## SrBiO₂I (Cmcm), (010) plane strained biaxially by -1%
DFT (PBEsol) results
maximum first-shell I–neighbour separation r_max: 4.609 Å
ε_zz (z normal to the (010) plane): 1.065 %

## ordered Ta₀.₅Nb₀.₅SbO₅ (Pm), (100) plane strained biaxially by +1.5%
GLLB-SC results
CBM effective mass: 0.56 m0